formula	case	functional	remark	thermodynamic charge-state transition energy (0/-1) from the valence band top of In0.5Ga0.5As [eV]
As vacancy with added NH near the interface of Al2O3 on As-terminated In0.5Ga0.5As(001)	1.1 Å into the In0.5Ga0.5As from interface 1, the upper As-terminated (001) face of In0.5Ga0.5As against Al2O3	DFT-HSE06	one site in one model; a metastable level; includes a wider rearrangement of the stack; this method missed its lab check	0.48